First-principles data

According to ωB97M-V/SMD//B3LYP-D4, the first intermediate in the aqueous cleavage of the Ta-O bond of TaO(OH)2-OTaO(OH)2 (a cluster model of Ta2O5) by HF2⁻ (4 further explicit waters, etchant at 1 mol/L, a path on which the metal first binds the new group; at this point: with the bond whole and a new group other than water on the metal) has a Wiberg bond index (WBI) for the Ta-O bond to the departing group of 0.85, an IAO charge on the central Ta atom of 2.01 e, a leaving O atom charge (IAO) of -0.81 e and a Wiberg bond order of the new Ta–F bond of 0.58.